Computed values

At the ωB97M-V//r2SCAN+rVV10 level, the reaction O-[C4H12NSi]* + HfI4 → O-HfI3* + [C4H12NSi]I at a full inhibitor layer of bis(dimethylamino)dimethylsilane (bound by SiMe2(NMe2)2 + H* → SiC4H12N* + C2H7N; 2.1 per nm²), less one molecule per cell, on amorphous SiO₂ with 4.1 OH/nm² (1.45 nm² cell) (remark: not checked against measurements; one patch of a glass that a learned potential made; the reference layer relaxed to a lower form; the slab has a lower form) shows an apparent activation energy relative to the separated reactants of 0.54 eV, an activation barrier from the adsorbed state of 1.75 eV, a reaction energy to the adsorbed products, relative to the separated reactants of -0.44 eV and a reaction energy from the separated reactants to the separated products of 0.29 eV.